DFT results

Compound; Symmetry; Case; Functional; Total energy per atom referenced to zero strain [meV/atom]; Mean in-plane normal stress in the tension-positive convention [GPa]
PbTiCSe; R3m; -0.75% biaxial strain in the (0001) plane; rev-vdW-DF2; 0.740; -0.586